r2SCAN+rVV10 gives CdInGaSe₄ (I4̄) (remark: without LO-TO splitting) an ω_max(Γ) of 257 cm^-1. r2SCAN+rVV10 predicts that Pb₂SnF₆ (Pnma) (remark: without LO-TO splitting) has an ω_max(Γ) of 386 cm^-1. r²SCAN gives KBiSe2 (R-3m) (remark: without LO-TO splitting) an ω_max(Γ) of 158 cm^-1. r²SCAN gives Cs₂RbLuF₆ (P2₁/c) (remark: without LO-TO splitting) an ω_max(Γ) of 483 cm^-1. r²SCAN gives Cs₂Y₂W₃O₁₃ (C2/c) (remark: without LO-TO splitting) an ω_max(Γ) of 973 cm^-1. r2SCAN+rVV10 gives CaBeB₂O₅ (C2) (remark: without LO-TO splitting) an ω_max(Γ) of 1423 cm^-1. r²SCAN predicts that Li₂SrHfF₈ (I4̄) (remark: without LO-TO splitting) has an ω_max(Γ) of 524 cm^-1. r2SCAN+rVV10 predicts that In(TeO₃)F (P2₁/c) (remark: without LO-TO splitting) has an ω_max(Γ) of 719 cm^-1. r2SCAN+rVV10 predicts that Pb2Fe(CN)6 (P-3) (remark: without LO-TO splitting) has an ω_max(Γ) of 2166 cm^-1. r2SCAN+rVV10 predicts that SrZn2As2 (P-3m1) (remark: without LO-TO splitting) has an ω_max(Γ) of 198 cm^-1. r²SCAN predicts that orthorhombic CaSnO₃ (remark: without LO-TO splitting) has an ω_max(Γ) of 725 cm^-1. r2SCAN+rVV10 gives LiSO₃F (C2/m) (remark: without LO-TO splitting) an ω_max(Γ) of 1338 cm^-1.